{"compound": "the gas-phase dissociative electron attachment e⁻ + HfEt(NMe2)3 → Hf(NMe2)3 + C2H5⁻", "method": "PBE0-D3(BJ)//ωB97X-D3(BJ)", "remark": "not checked against measurements", "thermochemical threshold energy at 0 K [eV]": 3.48}
{"compound": "the gas-phase dissociative ionization e⁻ + Si(NH2)(OMe)2 → Si(OMe)2⁺ + NH2 + 2 e⁻", "method": "r2SCAN-D4//ωB97X-D3(BJ)", "remark": "not checked against measurements", "thermochemical threshold energy at 0 K [eV]": 10.85}
{"compound": "the gas-phase dissociative electron attachment e⁻ + MeCp → C6H6⁻ (SMILES CC1=CC=C[C]1) + H", "system": "parent molecule: methylcyclopentadienyl radical", "method": "B2GP-PLYP-D3(BJ)//ωB97X-D3(BJ)", "remark": "not checked against measurements", "thermochemical threshold energy at 0 K [eV]": 3.14}
{"compound": "neutral loss of CH3 on electron ionization of gas-phase CF3CH2CH3 (giving rearranged CF3CH2⁺ + 2e⁻)", "system": "parent molecule: 1,1,1-trifluoropropane", "method": "B2GP-PLYP-D3(BJ)//ωB97X-D3(BJ)", "remark": "this method's mean absolute error is over its lab check's limit", "thermochemical threshold energy at 0 K [eV]": 12.86}
{"compound": "gas-phase dissociative electron attachment e⁻ + AsCl2(SMe) → AsCl(SMe)⁻ + Cl", "method": "ωB97M-V//ωB97X-D3(BJ)", "remark": "not checked against measurements", "thermochemical threshold energy at 0 K [eV]": 1.37}
{"compound": "loss of Br⁻ from SiFBr on gas-phase electron attachment to leave neutral SiF", "method": "CCSD(T)//ωB97X-D3(BJ)", "remark": "not checked against measurements", "thermochemical threshold energy at 0 K [eV]": 0.61}
{"compound": "gas-phase ion-pair dissociation e⁻ + CdI2 → CdI⁺ + I⁻ + e⁻", "method": "B2GP-PLYP-D3(BJ)//ωB97X-D3(BJ)", "remark": "not checked against measurements", "thermochemical threshold energy at 0 K [eV]": 8.04}
{"compound": "gas-phase dissociative electron attachment e⁻ + BCl2(OEt) → BCl(OEt) + Cl⁻", "method": "r2SCAN-D4//ωB97X-D3(BJ)", "remark": "not checked against measurements", "thermochemical threshold energy at 0 K [eV]": 1.45}
{"compound": "the gas-phase dissociative ionization e⁻ + Si(OH) → Si + OH⁺ + 2 e⁻", "method": "r2SCAN-D4//ωB97X-D3(BJ)", "remark": "not checked against measurements", "thermochemical threshold energy at 0 K [eV]": 17.97}
{"compound": "gas-phase dissociative ionization e⁻ + SiMe3(dmp) → SiMe2(dmp) + CH3⁺ + 2 e⁻", "system": "dmp: 3-dimethylaminopropyl", "method": "PBE0-D3(BJ)//ωB97X-D3(BJ)", "remark": "not checked against measurements", "thermochemical threshold energy at 0 K [eV]": 13.73}
{"compound": "gas-phase dissociative ionization e⁻ + ZnMe(OH) → ZnMe + OH⁺ + 2 e⁻", "method": "PBE0-D3(BJ)//ωB97X-D3(BJ)", "remark": "not checked against measurements", "thermochemical threshold energy at 0 K [eV]": 17.16}
{"compound": "the gas-phase dissociative electron attachment e⁻ + SiCl3 → SiCl2 + Cl⁻", "method": "B2GP-PLYP-D3(BJ)//ωB97X-D3(BJ)", "remark": "not checked against measurements", "thermochemical threshold energy at 0 K [eV]": -0.67}
{"compound": "gas-phase dissociative electron attachment e⁻ + NiF(dmap) → NiF + dmap⁻", "system": "dmap: 1-dimethylamino-2-propoxo", "method": "B2GP-PLYP-D3(BJ)//ωB97X-D3(BJ)", "remark": "not checked against measurements", "thermochemical threshold energy at 0 K [eV]": 2.50}
{"compound": "gas-phase dissociative electron attachment e⁻ + GaMe(NMe2)2 → Ga(NMe2)2 + CH3⁻", "method": "r2SCAN-D4//ωB97X-D3(BJ)", "remark": "not checked against measurements", "thermochemical threshold energy at 0 K [eV]": 3.11}
{"compound": "gas-phase ion-pair formation e⁻ + dmap → (CH3)2NCH2CHCH3⁺ (rearranged) + O⁻ + e⁻", "system": "parent molecule: 1-dimethylamino-2-propoxyl radical", "method": "ωB97M-V//ωB97X-D3(BJ)", "remark": "not checked against measurements", "thermochemical threshold energy at 0 K [eV]": 7.38}
{"compound": "gas-phase ion-pair formation e⁻ + SnH2Me2 → SnH2Me⁺ + CH3⁻ + e⁻", "method": "r2SCAN-D4//ωB97X-D3(BJ)", "remark": "not checked against measurements", "thermochemical threshold energy at 0 K [eV]": 10.03}